First-principles data

Within harmonic transition-state theory on r2SCAN+rVV10//rev-vdW-DF2, the reaction Mo(N(CH3)2)3(NH)* → Mo(N(CH3)2)3* + NH* on Mo/N-terminated β-Mo2N(001) (remark: the same calculation in rev-vdW-DF2 missed its lab check on barriers) is found to have a log10(kf/s⁻¹) at 200 °C of 0.5, a log10(kf/s⁻¹) at 300 °C of 2.7, a log10(kf/s⁻¹) at 400 °C of 4.3 and a log10 of the backward rate constant in site⁻¹ s⁻¹ at 300 °C and unit coverages of 1.9.